Computed values

| compound | system | functional | remark | ⁶⁷Zn NMR quadrupolar coupling parameter C_Q [MHz] | EFG tensor asymmetry |
|---|---|---|---|---|---|
| amorphous InGaZnO4 with a low mass density of 5.53 g cm⁻³ | Zn atom (neighbours O at 1.90 and 1.96 Å; H at 1.55 Å; nearest metal Zn at 2.98 Å; 1.55 Å from the defect) at an O vacancy holding two H (charge 0; as two H on metals; the missing O was bonded to 3 In and 1 Ga; nearest metals Ga at 1.9 Å, In at 2.3 Å, In at 2.4 Å, In at 2.8 Å and In at 3.6 Å) | LAK on r2SCAN geometries | such values missed their lab check; a learned potential made the glass; includes a lasting rearrangement of the glass | 47.2 | 0.74 |